Computed values

With DFT-HSE06, we obtain for a (11-20) slab of LaLuO<sub>3</sub> (P6<sub>3</sub>/mmc) (7.6-Å-thick slab) a VBM depth below vacuum of 5.28 eV.
With DFT-PBEsol, we obtain for a (010) slab of YGe<sub>2</sub>NbO<sub>6</sub> (Amm2) (12.4-Å-thick slab) a VBM depth below vacuum of 6.09 eV.
With rMS-RPBEl, we obtain for an atomically thin sheet of CuF<sub>3</sub> a VBM depth below vacuum of 9.47 eV.
With r2SCAN+D3(BJ), we obtain for a sheet of tetragonal BiOCl (P4/nmm) (1 layer) a VBM depth below vacuum of 7.71 eV.
With DFT-PBEsol, we obtain for a neutral Tl antisite on the I site in a sheet of AcTlI (supercell of 24 atoms) a VBM depth below vacuum of 3.73 eV.
Calculations on a (100) slab of InGa<sub>2</sub>As<sub>3</sub> (C2) (18.4-Å-thick slab) with DFT-HSE06 yield a VBM depth below vacuum of 5.23 eV.
Calculations on a two-dimensional structure of S1 Sb4 Se1 Te4 (Cm, monoclinic) (number of layers: 2) with r2SCAN+D3(BJ) (remark: doubtful) yield a VBM depth below vacuum of 4.46 eV.
With DFT-PBEsol, we obtain for a (001) slab of RbFeS<sub>2</sub> (C2/c) (4.8-Å-thick slab) a VBM depth below vacuum of 4.46 eV.